HSE06 on r2SCAN geometries predicts that a Ga atom (bonded to 5 O; to 4 O without the defect; 3.62 Å from the defect) at an O vacancy holding one H (charge +1; as H on metal; the missing O was bonded to 3 Ga; nearest metals Ga at 1.5 Å, Ga at 1.9 Å, Ga at 3.4 Å, Ga at 3.6 Å and Ga at 3.6 Å) in amorphous In-Ga oxide (In:Ga = 1:5) (remark: such values missed their lab check; a learned potential made the glass; includes a lasting rearrangement of the glass) has a C_Q(⁷¹Ga) of 11.0 MHz. r2SCAN gives a Ga atom (bonded to 5 O; 4.00 Å from the defect) at an O vacancy (charge 0; the missing O was bonded to 3 Ga; nearest metals Ga at 1.5 Å, Ga at 1.6 Å, Ga at 2.1 Å, Ga at 3.6 Å and Ga at 3.7 Å) in Ga-Zn-O in the amorphous phase (Ga:Zn at. ratio 5:1) (remark: such values missed their lab check; a learned potential made the glass) a C_Q(⁷¹Ga) of 12.7 MHz and an electric field gradient asymmetry parameter of 0.60. r2SCAN gives a Ga atom (bonded to 4 O; 3.27 Å from the defect) at an O vacancy holding one H (charge +1; as H on metal; the missing O was bonded to 3 Ga; nearest metals Ga at 1.6 Å, Ga at 2.8 Å, Ga at 3.0 Å, Ga at 3.1 Å and Ga at 3.3 Å) in a-Ga<sub>2</sub>O<sub>3</sub> (remark: such values missed their lab check; a learned potential made the glass) a C_Q(⁷¹Ga) of 13.1 MHz and an electric field gradient asymmetry parameter of 0.56.